AlRh2 in No. 63
functional: r2SCAN meta-GGA
compression modulus: 226 GPa

MgMn2F6 in P42/mnm
functional: r2SCAN+U
compression modulus: 98 GPa

La5BaP6 in No. 12
functional: r2SCAN+rVV10
compression modulus: 69 GPa

CaCu2Al3 in Cmcm
functional: r2SCAN meta-GGA
compression modulus: 78 GPa

AuLaAs in No. 156
functional: r2SCAN meta-GGA
compression modulus: 87 GPa

CuHf4P in No. 124
functional: r2SCAN meta-GGA
compression modulus: 142 GPa

Ca2Ir2In3Ga in Cm
functional: r2SCAN meta-GGA
compression modulus: 73 GPa

La3Au2As4 in C2/m
functional: r2SCAN+rVV10
compression modulus: 69 GPa

MoV6Ge in No. 65
functional: r2SCAN meta-GGA
compression modulus: 202 GPa

CsCoCl3·2H2O in No. 54
functional: r2SCAN+U
compression modulus: 21 GPa

Al4Cu2Zr3 in No. 12
functional: r2SCAN meta-GGA
compression modulus: 122 GPa

Ba3Sb in No. 62
functional: r2SCAN+rVV10
compression modulus: 16 GPa

PtCu4O5 in No. 10
functional: r2SCAN meta-GGA
compression modulus: 173 GPa

Zn2Sr3P4 in No. 12
functional: r2SCAN meta-GGA
compression modulus: 58 GPa

RuNiLaSrO6 in No. 7
functional: r2SCAN+U
compression modulus: 161 GPa

YIrAs in P-62m
functional: r2SCAN meta-GGA
compression modulus: 154 GPa

La2SiO4CN2 in No. 14
functional: r2SCAN meta-GGA
compression modulus: 95 GPa

Mg4La3Si4 in No. 71
functional: r2SCAN meta-GGA
compression modulus: 64 GPa

La5Si2Sb in No. 140
functional: r2SCAN meta-GGA
compression modulus: 52 GPa

RuNiMoW in No. 47
functional: r2SCAN meta-GGA
compression modulus: 292 GPa

HfTi3 in Pmmn
functional: r2SCAN meta-GGA
compression modulus: 114 GPa

FeSrLiF6 in No. 14
functional: r2SCAN+U
compression modulus: 57 GPa

Ir2SmSi2 in No. 129
functional: r2SCAN meta-GGA
compression modulus: 190 GPa

Fe3Ta2Hf in No. 123
functional: r2SCAN meta-GGA
compression modulus: 187 GPa

GaIn2AuBa in No. 107
functional: r2SCAN meta-GGA
compression modulus: 56 GPa

MoOF3 in No. 8
functional: r2SCAN+U+rVV10
compression modulus: 57 GPa

Zn5Mg7 in No. 12
functional: r2SCAN meta-GGA
compression modulus: 52 GPa

TiAg2Cs2S4 in No. 132
functional: r2SCAN+rVV10
compression modulus: 30 GPa

InLa4Ge3 in No. 25
functional: r2SCAN meta-GGA
compression modulus: 62 GPa

ZrBaSe3 in No. 62
functional: r2SCAN+rVV10
compression modulus: 50 GPa

W2NiLi2O8 in No. 2
functional: r2SCAN+U
compression modulus: 126 GPa

ZrNF in No. 14
functional: r2SCAN meta-GGA
compression modulus: 162 GPa